Calculated properties

| Formula | Space group | Theory | Remark | Pockels coefficient (r22) [pm/V] | Pockels coefficient (r13) [pm/V] | Pockels coefficient (r33) [pm/V] | Pockels coefficient (r51) [pm/V] |
|---|---|---|---|---|---|---|---|
| BiAuSeS | R3m | r2SCAN and r2SCAN+rVV10 | signs depend on the cell's orientation | -0.78 | -0.33 | 0.09 | 0.09 |